Calculated properties

Calculations on the Ca_Ga-In_Ga associate in β-Ga2O3 (C2/m) (charge +1, spin 1, on the Ga site with 6 O at a mean 2.00 Å and the Ga site with 6 O at a mean 2.00 Å, about C1 symmetry, nucleus: In with 6 O at 2.07 to 2.22 Å, part of the defect, 3.76 Å from the atom with the most spin) with DD-PBE0 on HSE06 geometries yield a quadrupole coupling eQVzz/h of ¹¹⁵In of 127 MHz and a net spin on the atom (in its Voronoi cell) of 0.000 electrons.
Calculations on the removal of one surface atom as SrBr2(g) on rearranged form of hydroxylated tetragonal SrTiO3(001), SrO-ended, with OH that bridge two Sr and lattice OH, after replacing 3.3 OH per nm² by Br (1.21 nm² cell) with HSE06//r2SCAN+rVV10 (remark: not checked against measurements; an upper bound) yield a removal energy (at the easiest site found, with any ligands taken from the surface) of 3.37 eV.
Calculations on Br on F's site in rutile MgF2 (P42/mnm) with DFT (r2SCAN) yield a Bader charge of the Br atom (defect charge +4) of 1.60 e, a Bader charge of the Br atom (defect charge +3) of 1.03 e, a Bader charge of the Br atom (defect charge +2) of 0.47 e, a Bader charge of the Br atom (defect charge +1) of -0.09 e and a Bader charge of the Br atom (defect charge 0) of -0.78 e.
With rev-vdW-DF2, we obtain for an ordered monolayer of the alcohol C18H38O (R-OH → RO* + ½ H2, R = octadecyl) on Pt(111) (clean surface) (remark: this kind of calculation missed its lab check) a packing density with the lowest energy per molecule (out of 3.75, 4.28 and 5) of 3.75 molecules/nm².
Calculations on Sn substituted for one Si atom in the top plane of the Si-terminated hexagonal MoSi2(10-11) surface with RPBE on rescaled rev-vdW-DF2 geometries (remark: the same calculation in rev-vdW-DF2 missed its lab check on pure metals) yield a substitution energy (Sn taken from solid α-Sn, Si returned to solid Si) of -0.36 eV and a segregation energy (from the like site 4.5 Å deep, negative if this site is favored) of -2.52 eV.
Calculations on randomly distributed substitutional Ta on Sc sites in cubic Al3Sc (Pm-3m) (c = 2.9/100 per lattice site, or 12% relative to Sc sites only, static ions, directional average) with r2SCAN + Kubo-Greenwood on PBEsol geometries yield a residual resistivity of 13.9 μΩ cm and a residual resistivity per defect concentration of 4.8 μΩ cm per % of sites.
With r2SCAN+rVV10, we obtain for the reaction Si-H* + In(acac)3 → Si-In(acac)2* + Hacac (ligand exchange on a hydrogen-ended surface) on H:Si(100)-2×1 with both atoms of every dimer singly terminated (simulation cell of area 1.18 nm²) (remark: not checked against measurements; crowded by its periodic images) an activation barrier (from the adsorbed state) of 1.68 eV, a transition-state energy (relative to the separated reactants) of 0.90 eV, a reverse barrier (from the adsorbed products) of 1.52 eV and an overall barrier (largest rise from any state to a later one, desorption included) of 1.68 eV.
Calculations on the reaction 4 Al(CH3CH(CH2)CH3)3(g) + Cu(acac)2(g) → CuAl2(s) + 2 Al(CH3CH(CH2)CH3)2(acac)(g) + 4 CH3CH(CH3)CH3(g) + 4 CH3C(CH2)CH3(g) (acac: acetylacetonate) with ωB97M-V with measured sublimation enthalpies and rev-vdW-DF2's formation energy of the solid (remark: this method missed its lab check) yield a reaction enthalpy at 298 K of -5.23 eV.
Calculations on the product complex of the gas-phase protolysis Sc(Me-amd)Cp2 + CH3OH → Sc(CH3O)Cp2 + HMe-amd (singlet; HMe-amd: N,N'-dimethylacetamidine, Me-amd: N,N'-dimethylacetamidinate) with ωB97X-D3(BJ) yield an entropy at 298 K and 1 bar relative to the separated reactants of -184.0 J/(mol K) and a total Hirshfeld charge on the first reactant's atoms of 0.16 e.
Calculations on an O atom (bonded to 1 In, 1 Ga and 1 Zn; 3.43 Å from the defect) at interstitial H (charge -1; as H on metal; nearest metals Ga at 1.5 Å, In at 2.3 Å, Ga at 3.4 Å, Ga at 3.7 Å and Zn at 3.8 Å) in amorphous 3:2:1 indium-gallium-zinc oxide with HSE06 on r2SCAN geometries (remark: such values missed their lab check; a learned potential made the glass; usually not the lowest form at this charge; includes a lasting rearrangement of the glass) yield a quadrupole coupling C_Q of ¹⁷O of 5.14 MHz.
Calculations on W on Ga's site near the interface of amorphous Al2O3 on β-Ga2O3(-201) (at a depth of 0.3 Å inside the β-Ga2O3, measured from interface 1) with hybrid DFT (HSE06) (remark: one site in one model; one charge is only metastable) yield a transition level above valence band of β-Ga2O3 (+1/0) of 4.71 eV.
Calculations on an O atom (bonded to 1 In and 3 Ga; 3.34 Å from the defect) at interstitial H (charge +1; as a hydroxyl; nearest metals Ga at 2.4 Å, Ga at 2.5 Å, In at 2.6 Å, In at 2.6 Å and In at 2.7 Å) in amorphous In-Ga oxide (In:Ga = 1:1) with DFT (r2SCAN) (remark: such values missed their lab check; a learned potential made the glass) yield a quadrupole coupling C_Q of ¹⁷O of 1.68 MHz and a field-gradient asymmetry η of 0.47.
Calculations on amorphous La2O3 with one added Ti atom (E_F at midgap) with DFT (r2SCAN) (remark: not checked against measurements; a learned potential made the glass) yield a most stable charge state of 4 e.
Calculations on Si on Hf's site near the interface of monoclinic HfO2(001) on amorphous SiO2 (site bonded to 7 O atoms, 5.8 Å on the monoclinic HfO2 side of interface 1) with hybrid DFT (HSE06) (remark: one site in one model; this method missed its lab check; includes rebonding) yield a vertical level above valence band of monoclinic HfO2 (charge -1 to 0) of 2.48 eV, a relaxation energy after the vertical transition (charge -1 to 0) of 2.45 eV and a mass-weighted displacement ΔQ between the charge states (0/-1) of 5.8 amu^½ Å.
With G0W0@ωB97X-D3(BJ)//ωB97X-D3(BJ), we obtain for gaseous Mg(OH)(Me-amd) (name: (N,N'-dimethylacetamidinato)(hydroxo)magnesium) a binding energy of occupied level 1 (counted from the highest, with levels of like energy grouped) of 8.1 eV.
With a collision-limit estimate on ωB97M-V//PBE0-D3(BJ) with Lindemann falloff, we obtain for the gas-phase reaction cyclo[CH2CH2CHCHCHCHCHCH] → cyclo[CH2CHCHCHCHCHCHCH] + H (remark: not checked against measurements) a log10 of an upper bound on the rate constant in s⁻¹ (300 °C, in 100 Pa of N2) of -5.3.
Calculations on the F_O defect in cubic O3Y2 (total magnetic moment 0 μB for q = +1 and 1 μB for q = 0) with DFT (r2SCAN) (remark: this method missed its lab check) yield a transition level above valence band (+1/0) of 4.30 eV and a transition level below conduction band (+1/0) of 0.38 eV.
Calculations on the Mg_Si-H_i associate in β-N4Si3 (total spin moment of 1 μB in the 0 charge state and 0 μB in the -1 charge state, with a metastable structure in the 0 charge state) with DD-r2SCAN yield a mass-weighted displacement ΔQ between the charge states (0/-1) of 1.11 amu^½ Å and a largest displacement of an atom between the charge states (0/-1) of 0.10 Å.
Calculations on the reaction TiCpCl3* + SiH3* → TiCpCl2* + SiH3Cl* on Si-terminated C49-TiSi2(021) (axes a < c < b) with r2SCAN+rVV10//rev-vdW-DF2 (remark: this method puts whole depositions too far uphill; an adsorbed state has a lower form, perhaps behind a barrier; the surface itself rearranges) yield a reaction energy (each species adsorbed separately) of -0.40 eV.
With RPBE//rev-vdW-DF2, we obtain for Si2H6 adsorbed on Ru(0001) precovered with 11.8 F per nm² (1.02 nm² cell) (remark: the same calculation in rev-vdW-DF2 missed its lab check on clean surfaces; it may split as it lands) an adsorption energy (negative if bound) of -0.19 eV.
Calculations on the H2PO4⁻-induced splitting of the Si–N bond of the water-solvated silicon nitride cluster Si(NH2)F2-N(SiH3)2 (with 3 extra explicit water molecules and 1 M etchant, via an associative route) with ωB97M-V/C-PCM//B3LYP-D4 (remark: this method missed its lab check; in ωB97M-V/SMD it lies below a neighboring minimum, so is no barrier from that side) yield a Gibbs energy of the fourth transition state relative to the separated reactants (H transfer, 25 °C) of -41.4 kJ/mol.
With r2SCAN ΔSCF on r2SCAN+rVV10 geometries, we obtain for an Al atom (in C2H4Al; bonded to 2 C, and to 2 O of the surface) of the adsorbed product of the step O-AlEt2* → O-Al(CH2CH2)* + C2H6 (earlier: AlEt3 monomer binds at O-H and loses Et as C2H6) on α-cristobalite SiO2(101) with 4.9 single silanols per nm² (coverage 0.61 per nm²) (remark: its lab check passed, but had no case like this; its calibration, in a metal, may not carry over; the product may have lower forms) a core-level Al 2p3/2 binding energy (from the vacuum level of the adsorbate-free surface, calibrated to one measured line) of 79.25 eV.
With LAK on r2SCAN geometries, we obtain for an In atom (bonded to 6 O; 3.94 Å from the defect) at interstitial H (charge +1; as a hydroxyl; nearest metals Zn at 2.4 Å, Zn at 2.5 Å, In at 2.6 Å, Zn at 2.6 Å and Zn at 3.0 Å) in amorphous In-Zn oxide (In:Zn = 2:1) (remark: such values missed their lab check, which had only other elements; a learned potential made the glass) a quadrupole coupling C_Q of ¹¹⁵In of -230 MHz.
Calculations on the aqueous conversion of [Hg(C3H2O4)(OH)(H2O)]⁻ (T-shaped, singlet, ligand bound by 1 carboxyl O) to [Hg(C3H2O4)(OH)]⁻ (T-shaped, singlet, ligand bound by 2 carboxyl O) (balanced by liquid water; ligand, in any protonation state: malonate) with ωB97M-V/SMD//B3LYP-D4 with no outer waters (remark: not checked against measurements) yield a standard Gibbs energy change at 25 °C of 3.1 kJ/mol.